Calculated properties

[rev-vdW-DF2] pristine (0001) face of the α polymorph of Al2O3, ordered monolayer of the thiol C6HF5S (R-SH → RS* + H*, R = pentafluorophenyl, H* on a surface anion), Γ = 2.04 molecules nm⁻², 2/cell (remark: not checked against measurements; a surface atom has sunk, which raises the work function, and another form may be as low): reaction energy per molecule (from the uncoated surface and the gas, negative if favourable) = -2.13 eV, reaction energy per area (from the uncoated surface and the gas, negative if favourable) = -4.4 eV/nm²
[optB88-vdW on rev-vdW-DF2 geometries] (0001) face of bare ruthenium, ordered monolayer of the thiol C7H8S (R-SH → RS* + ½ H2, R = benzyl), Γ = 4.54 molecules nm⁻², 2/cell (remark: not checked against measurements): reaction energy per molecule (from the uncoated surface and the gas, negative if favourable) = -2.51 eV
[BEEF-vdW on rev-vdW-DF2 geometries] bare Cu(111), ordered monolayer of the phosphonic acid C8H19O3P (R-PO(OH)2 → RPO3H* + ½ H2, R = octyl), 3.64 molecules per nm², 1 per cell (remark: not checked against measurements): reaction energy per molecule (from the uncoated surface and the gas, negative if favourable) = -1.26 eV, work function of the uncoated surface = 4.99 eV
[r2SCAN+rVV10 on rev-vdW-DF2 geometries] (110) face of bare molybdenum, ordered monolayer of the amine C4H11N (R-NH2 → RNH2*, R = butyl), Γ = 4.09 molecules nm⁻², 2/cell (remark: not checked against measurements): reaction energy per molecule (from the uncoated surface and the gas, negative if favourable) = -1.36 eV, work function of the uncoated surface = 4.77 eV
[rev-vdW-DF2] (110) face of bare tungsten, ordered monolayer of the carboxylic acid C13H26O2 (R-COOH → RCOO* + ½ H2, R = dodecyl), Γ = 3.54 molecules nm⁻², 1/cell (remark: not checked against measurements; a carboxylate has bent over, and binds through its carbon too; a packing with broken molecules is lower, so the layer may not last): reaction energy per molecule (from the uncoated surface and the gas, negative if favourable) = -3.24 eV, reaction energy per area (from the uncoated surface and the gas, negative if favourable) = -11.4 eV/nm²
[r2SCAN+rVV10 on rev-vdW-DF2 geometries] clean Cu2O(111), ordered monolayer of the carboxylic acid C11H5F17O2 (R-COOH → RCOO* + H*, R = 1H,1H,2H,2H-perfluorodecyl, H* on a surface anion), Γ = 3.23 molecules nm⁻², 1/cell (remark: not checked against measurements; a non-stoichiometric surface may be more stable; includes a rearrangement of the surface): reaction energy per molecule (from the uncoated surface and the gas, negative if favourable) = -2.49 eV
[optB88-vdW on rev-vdW-DF2 geometries] clean monoclinic HfO2(001), ordered monolayer of the thiol C4H10S (R-SH → RS* + H*, R = butyl, H* on a surface anion), Γ = 3.79 molecules nm⁻², 1/cell (remark: not checked against measurements): reaction energy per molecule (from the uncoated surface and the gas, negative if favourable) = -1.89 eV
[rev-vdW-DF2] clean monoclinic ZrO2(-111), ordered monolayer of the phosphonic acid C8H19O3P (R-PO(OH)2 → RPO3H* + H*, R = octyl, H* on a surface anion), Γ = 4.51 molecules nm⁻², 2/cell (remark: not checked against measurements; a proton has passed between the heads, so the equation gives their average form): reaction energy per molecule (from the uncoated surface and the gas, negative if favourable) = -3.08 eV, reaction energy per area (from the uncoated surface and the gas, negative if favourable) = -13.9 eV/nm²
[rev-vdW-DF2] clean monoclinic WO3(001), ordered monolayer of the phosphonic acid C12H11O3P (R-PO(OH)2 → RPO3H* + H*, R = biphenyl-4-yl, H* on a surface anion), Γ = 3.69 molecules nm⁻², 2/cell (remark: not checked against measurements; protons moved, so the layer isn't quite the equation's product): reaction energy per molecule (from the uncoated surface and the gas, negative if favourable) = -2.59 eV, reaction energy per area (from the uncoated surface and the gas, negative if favourable) = -9.5 eV/nm²
[r2SCAN+rVV10 on rev-vdW-DF2 geometries] (110) face of bare tantalum, ordered monolayer of the phosphonic acid C10H6F17O3P (R-PO(OH)2 → RPO3H* + ½ H2, R = 1H,1H,2H,2H-perfluorodecyl), Γ = 2.61 molecules nm⁻², 1/cell (remark: not checked against measurements): reaction energy per molecule (from the uncoated surface and the gas, negative if favourable) = -4.07 eV, work function of the uncoated surface = 5.02 eV
[r2SCAN+rVV10 on rev-vdW-DF2 geometries] clean TiN(100), ordered monolayer of the alkyne C10H18 (R-C≡CH → RCC* + ½ H2, R = octyl), Γ = 4.48 molecules nm⁻², 2/cell (remark: not checked against measurements): reaction energy per molecule (from the uncoated surface and the gas, negative if favourable) = -1.10 eV, work function of the uncoated surface = 2.79 eV
[BEEF-vdW on rev-vdW-DF2 geometries] (0001) face of bare cobalt, ordered monolayer of the phosphonic acid C6H7O3P (R-PO(OH)2 → RPO3* + H2, R = phenyl), Γ = 3.81 molecules nm⁻², 2/cell (remark: not checked against measurements): reaction energy per molecule (from the uncoated surface and the gas, negative if favourable) = -1.09 eV, work function of the uncoated surface = 5.14 eV
[BEEF-vdW on rev-vdW-DF2 geometries] bare rutile SnO2(110), ordered monolayer of the thiol C4H10S (R-SH → RS* + H*, R = butyl, H* on a surface anion), Γ = 2.33 molecules nm⁻², 1/cell (remark: not checked against measurements; sensitive to the slab's thickness): reaction energy per molecule (from the uncoated surface and the gas, negative if favourable) = -1.80 eV
[r2SCAN+rVV10 on rev-vdW-DF2 geometries] (0001) plane of low quartz (α-SiO2) with a silanol number of 9.7 OH/nm² (all geminal), ordered monolayer of the silanetriol C6H8O3Si (O-H* + R-Si(OH)3 → O-Si(OH)2R* + H2O, R = phenyl), Γ = 4.87 molecules nm⁻², 2/cell (remark: not checked against measurements; the silanes aren't cross-linked; includes a rearrangement of the surface): reaction energy per molecule (from the uncoated surface and the gas, negative if favourable) = -0.88 eV
[optB88-vdW on rev-vdW-DF2 geometries] H-terminated Si(111) (one H per surface Si atom), ordered monolayer of the alkene C6H12 (Si-H* + R-CH=CH2 → Si-CH2CH2R*, R = butyl), Γ = 5.21 molecules nm⁻², 2/cell (remark: not checked against measurements): reaction energy per molecule (from the uncoated surface and the gas, negative if favourable) = -1.46 eV
[r2SCAN+rVV10 on rev-vdW-DF2 geometries] bare Ir(111), ordered monolayer of the phosphonic acid C12H27O3P (R-PO(OH)2 → RPO3H* + ½ H2, R = dodecyl), 3.93 molecules per nm², 1 per cell (remark: not checked against measurements; a thicker slab probably binds a little more strongly): reaction energy per molecule (from the uncoated surface and the gas, negative if favourable) = -2.49 eV